With harmonic transition-state theory on optB88-vdW//rev-vdW-DF2, we obtain for the reaction Mo((CH3)3CN)2(N(CH3)2)2* → Mo(CH3C(CH2)(CH3)N)((CH3)3CN)(N(CH3)2)2* + H* on Si-terminated tetragonal MoSi2(112) (remark: the same calculation in rev-vdW-DF2 missed its lab check on barriers) a log10 of the forward rate constant in s⁻¹ (200 °C) of -7.6, a log10 of the forward rate constant in s⁻¹ (300 °C) of -4.1, a log10 of the forward rate constant in s⁻¹ (400 °C) of -1.6, a log10 of the backward rate constant in s⁻¹ (300 °C, per site at unit coverages) of -7.6 and a log10 of the reaction probability per collision from the gas (300 °C) of -0.1.
With harmonic transition-state theory on optB88-vdW//rev-vdW-DF2, we obtain for the reaction Mo((CH3)3CN)2(N(CH3)2)2* → Mo(CH3C(CH2)(CH3)N)((CH3)3CN)(N(CH3)2)2* + H* on Mo(110) (remark: the same calculation in rev-vdW-DF2 missed its lab check on barriers) a log10 of the forward rate constant in s⁻¹ (200 °C) of 5.1, a log10 of the forward rate constant in s⁻¹ (300 °C) of 6.4, a log10 of the forward rate constant in s⁻¹ (400 °C) of 7.3, a log10 of the backward rate constant in s⁻¹ (300 °C, per site at unit coverages) of 3.0 and a log10 of the reaction probability per collision from the gas (300 °C) of 0.0.
With harmonic transition-state theory on r2SCAN+rVV10//rev-vdW-DF2, we obtain for the reaction Mo(N(CH3)2)3(NH)* → Mo(N(CH3)2)3* + NH* on Mo/N-terminated β-Mo2N(001) (remark: the same calculation in rev-vdW-DF2 missed its lab check on barriers) a log10 of the forward rate constant in s⁻¹ (200 °C) of 0.5, a log10 of the forward rate constant in s⁻¹ (300 °C) of 2.7, a log10 of the forward rate constant in s⁻¹ (400 °C) of 4.3 and a log10 of the backward rate constant in s⁻¹ (300 °C, per site at unit coverages) of 1.9.
With harmonic transition-state theory on RPBE//rev-vdW-DF2, we obtain for SiH₂I(ads) → SiH₂(ads) + I(ads) on Si-terminated NiSi₂(111) (remark: no saddle, as the path falls straight to the products) a log10 of the forward rate constant in s⁻¹ (200 °C) of 6.1, a log10 of the forward rate constant in s⁻¹ (300 °C) of 7.2, a log10 of the forward rate constant in s⁻¹ (400 °C) of 7.9 and a log10 of the backward rate constant in s⁻¹ (300 °C, per site at unit coverages) of 6.7.